Task: estimate the B2GP-PLYP-D3(BJ)//ωB97X-D3(BJ) result for the gas-phase dissociative electron attachment e⁻ + SnMe2(iPr) → SnMe2⁻ + iPr (remark: not checked against measurements).
Answer: thermodynamic threshold (T = 0 K) 0.60 eV

Task: estimate the PBE0-D3(BJ)//ωB97X-D3(BJ) result for the dipolar dissociation (DD) channel e⁻ + BOCl → O⁻ + [BCl]⁺ + e⁻ (gas phase) (remark: not checked against measurements).
Answer: thermodynamic threshold (T = 0 K) 16.58 eV

Q: What does B2GP-PLYP-D3(BJ)//ωB97X-D3(BJ) give for the reaction CF3CHFCHF2(g) + e⁻ → CHF2CFCF3⁻(g) + H(g) (parent molecule: 1,1,1,2,3,3-hexafluoropropane) (remark: not checked against measurements)?
A: The thermodynamic threshold (T = 0 K) is 1.95 eV.

Task: estimate the r2SCAN-D4//ωB97X-D3(BJ) result for the gas-phase reaction e + Mo(CO)2 → CO⁺ + Mo(CO) + 2e (remark: not checked against measurements; a ground state's spin is unsure).
Answer: thermodynamic threshold (T = 0 K) 15.84 eV

Q: What does PBE0-D3(BJ)//ωB97X-D3(BJ) give for the gas-phase electron–WClBr2 collision process yielding the WBr2⁺ fragment ion, a neutral Cl atom and 2 free electrons (remark: not checked against measurements)?
A: The thermodynamic threshold (T = 0 K) is 12.28 eV.

Task: estimate the r2SCAN-D4//ωB97X-D3(BJ) result for the gas-phase dissociative ionization e⁻ + ZnMePh → ZnMe⁺ + Ph + 2 e⁻ (remark: not checked against measurements).
Answer: thermodynamic threshold (T = 0 K) 10.74 eV

Task: estimate the r2SCAN-D4//ωB97X-D3(BJ) result for the gas-phase dissociative ionization e⁻ + NbF5(CO) → NbF4(CO) + F⁺ + 2 e⁻ (remark: not checked against measurements).
Answer: thermodynamic threshold (T = 0 K) 22.84 eV

Q: What does PBE0-D3(BJ)//ωB97X-D3(BJ) give for the dipolar dissociation (DD) channel e⁻ + C2F → C⁻ + [CF]⁺ + e⁻ (gas phase) (parent molecule: fluoroethynyl radical) (remark: not checked against measurements)?
A: The thermodynamic threshold (T = 0 K) is 13.43 eV.

Q: What does CCSD(T)//ωB97X-D3(BJ) give for the gas-phase dissociative ionization e⁻ + SnMe2F2 → SnMeF2⁺ + CH3 + 2 e⁻ (remark: not checked against measurements)?
A: The thermodynamic threshold (T = 0 K) is 11.34 eV.

Q: What does B2GP-PLYP-D3(BJ)//ωB97X-D3(BJ) give for the SiH3O⁻ + AlCl2 fragmentation channel in DEA to gaseous AlCl2(OSiH3) (remark: not checked against measurements)?
A: The thermodynamic threshold (T = 0 K) is 2.55 eV.

Q: What does ωB97M-V//ωB97X-D3(BJ) give for the gas-phase dissociative ionization e⁻ + TiF2(NMe2) → TiF(NMe2)⁺ + F + 2 e⁻ (remark: not checked against measurements)?
A: The thermodynamic threshold (T = 0 K) is 13.03 eV.

Task: estimate the CCSD(T)//ωB97X-D3(BJ) result for the gas-phase dissociative ionization e⁻ + CoI → Co + I⁺ + 2 e⁻ (remark: not checked against measurements; includes a large, rough spin-orbit shift).
Answer: thermodynamic threshold (T = 0 K) 13.10 eV

Q: What does B2GP-PLYP-D3(BJ)//ωB97X-D3(BJ) give for the dipolar dissociation (DD) channel e⁻ + WO(NH2)2 → O⁻ + [W(NH2)2]⁺ + e⁻ (gas phase) (remark: not checked against measurements)?
A: The thermodynamic threshold (T = 0 K) is 13.34 eV.

Q: What does CCSD(T)//ωB97X-D3(BJ) give for the gas-phase reaction e + C2F3Br → CFBrCF⁺ + F + 2e with rearrangement of the fragment ion (parent molecule: bromotrifluoroethylene) (remark: a ground state's spin is unsure)?
A: The thermodynamic threshold (T = 0 K) is 14.93 eV.

Q: What does CCSD(T)//ωB97X-D3(BJ) give for the gas-phase ion-pair formation e⁻ + InMe3 → InMe2⁺ + CH3⁻ + e⁻ (remark: not checked against measurements)?
A: The thermodynamic threshold (T = 0 K) is 8.51 eV.

Task: estimate the ωB97M-V//ωB97X-D3(BJ) result for the gas-phase dissociative ionization e⁻ + WCpH → WCp + H⁺ + 2 e⁻ (remark: not checked against measurements; a ground state's spin is unsure; a structure keeps a stray imaginary mode).
Answer: thermodynamic threshold (T = 0 K) 17.08 eV